First-principles data

Task: estimate the transition-state theory on r2SCAN+rVV10 result for the reaction O-H* + HfCl4 → O-HfCl3* + HCl at a full inhibitor layer of 1,2,4-triazole (bound by triazole + OH* → C2H2N3* + H2O; 4.2 per nm²) on a-HfO₂ slab with 6.7 surface OH per nm² (cell footprint 1.19 nm², gas pressure set to 10 Pa) (remark: not checked against measurements; from a constrained structure, not a true saddle; one patch of a glass that a learned potential made; with estimated vibrations).
Answer: log10 A (s⁻¹), reaction from the adsorbed state, 250 °C 13.1 and log10[k(250 °C)/s⁻¹] for the adsorbed precursor state reacting -13.3

Q: What does r2SCAN+rVV10 give for the reaction O-H* + HfCl4 → O-HfCl3* + HCl at a full inhibitor layer of (dimethylamino)dimethyl(octyl)silane (bound by SiMe2(nOct)(NMe2) + H* → SiC10H23* + C2H7N; 2.8 per nm²) on a-SiO₂ slab with 4.1 surface OH per nm² (slab cell with a surface area of 1.45 nm²) (remark: one patch of a glass that a learned potential made; the slab has a lower form)?
A: The atoms-in-molecules (AIM) charge of the reacting O atom at the transition state is -1.50 e, the atoms-in-molecules (AIM) charge of the reacting H atom at the transition state is 0.45 e, the atoms-in-molecules (AIM) charge of the reacting Hf atom at the transition state is 2.54 e and the atoms-in-molecules (AIM) charge of the reacting Cl atom at the transition state is -0.45 e.

Q: What does transition-state theory on rev-vdW-DF2//r2SCAN+rVV10 give for H2 adsorbed on TiN(111), with a full layer of O in the places of the next N, and H on one O in three, carrying the product of O-H* + Mo(MeCp)(CO)2(NO) → O-Mo(CO)2(NO)* + MeCpH (0.93 nm² cell, gas at 10 Pa) (remark: not checked against measurements)?
A: The lg θeq for molecular adsorption at 250 °C, with no reactions considered is -7.6.

Task: estimate the transition-state theory on rev-vdW-DF2//r2SCAN+rVV10 result for SiH3(NSi2H6) adsorbed on a full inhibitor layer of aniline (bound by aniline → C6H6N* + ½ H2; 2.7 per nm²), less one molecule per cell, on W (110), bare (slab cell with a surface area of 1.48 nm²) (remark: not checked against measurements; with estimated vibrations).
Answer: Arrhenius activation energy Ea,des for desorption of the intact molecule, T = 250 °C 3.26 eV, log10 of the rate constant for non-dissociative desorption in s⁻¹ at 150 °C -17.3, log10 of the rate constant for non-dissociative desorption in s⁻¹ at 250 °C -9.8 and log10 of the rate constant for non-dissociative desorption in s⁻¹ at 350 °C -4.8